Simulation summary

| compound | space group | theory | remark | enthalpy of formation [eV atom⁻¹] |
|---|---|---|---|---|
| ordered In0.4Ga0.6Sb | I-4m2, tetragonal | r²SCAN+SOC | doubtful: it includes the strain energy of another functional's geometry | -0.22 |
| PtPd3 | I4/mmm, tetragonal | PET-OMAD-S (machine-learned potential) | - | -0.03 |
| Li3AgI4 | I-42m, tetragonal | SevenNet-0 (machine-learned potential) | - | -1.11 |
| Cu2WBr6 | R-3, rhombohedral | r²SCAN+rVV10 | - | -0.63 |
| CaCdSe2 | R-3m, rhombohedral | PBEsol+D3(BJ) | - | -1.25 |
| Zr3C | R-3c | MACE-MPA-0 (machine-learned potential) | - | -0.41 |
| Zr4AlSn | I422, tetragonal | mBEEF | doubtful: it includes the strain energy of another functional's geometry | -0.47 |
| Rb2LaScS4 | P2/m, monoclinic | MACE-MPA-0 (machine-learned potential) | - | -1.78 |